DFT results

HISS predicts that the (0001) surface of Au2Ga2Sn (P63/mmc) (19.1 Å film) has a calculated band gap of 0.00 eV.

DFT-r2SCAN predicts that Nb4NiPt3Si8 (No. 121) has a calculated band gap of 0.00 eV.

GW (G0W0 from r2SCAN) predicts that SrTe2 (No. 62) has a calculated widest gap near the Fermi level of 1.153 eV and a calculated gap between filled and empty levels of 1.153 eV.

HISS predicts that Cd5SSe4 (No. 82) has a calculated smallest direct gap of 1.970 eV.

r2SCAN+SOC gives a Nb4InC2P(11-20) slab (No. 187) (8.0 Å thick film) (remark: doubtful: it includes the strain energy of another functional's geometry) a surface energy of 2.45 J/m2.

DFT-PBEsol gives Cr8Sn (No. 139) a formation energy of 0.14 eV/atom.

r2SCAN+D3(BJ) predicts that a neutral cadmium monovacancy (VCd) in FrCdCl3 (No. 221) (pure-element reservoirs, 40-atom supercell) has a formation energy of 5.62 eV.

vdW-DF2 gives the (100) surface of PdAg5 (Cmmm) (8.1 Å film) a density of states within about 0.2 eV of the Fermi level of 0.272 states/eV per atom.

DFT-HSE06 predicts that InBNP (No. 8) has a calculated band gap of 0.00 eV.

optPBE-vdW predicts that the (101) surface of Ti2V2Mn (I4/mmm) (11.8 Å film) has a work function of 3.66 eV.

DFT-PBEsol gives a Pb5SnS6(110) slab (No. 10) (7.2 Å thick film) a surface energy of 0.38 J/m2.

DFT-PBEsol predicts that a film, in (100) orientation, of HfAu4Ga (~7 Å thick ({110} of the parent tetragonal lattice), outermost Au replaced by Ni) (remark: doubtful) has a density of states within about 0.2 eV of the Fermi level of 0.705 states/eV per atom.

GAM predicts that VZn2CdGa3 (No. 12) has a formation energy of -0.05 eV/atom.

DFT-PBEsol predicts that a vanadium substitutional on tin in BCTSe (No. 40) (1-in-4 replacement) has a net spin moment of the cell of 1 μB and a largest spin moment on one atom of 1.082 μB.

DFT-r2SCAN gives a selenium substitutional on sulfur (SeS) (next to 4 Ni) in CoNi5S8 (No. 216) (6.25% Se doping) a density of states within about 0.4 eV of the Fermi level of 0.543 states/eV per atom.

rVV10 predicts that a sheet of ScPS4 (P-1) (1 layer) has an electron effective mass of 1.16 m_e.